First-principles data

Ba2VN3 (Cmcm), C dopant on a N site (C_{N}) (6-fold site), site fraction 1/18 | DD-RSH-CAM | calculated largest eigenvalue gap in the neighborhood of the Fermi level 1.726 eV | calculated gap between the highest occupied and lowest unoccupied levels 1.726 eV | total spin moment per cell 1 μ_B | largest local magnetic moment (spin contribution) 0.401 μ_B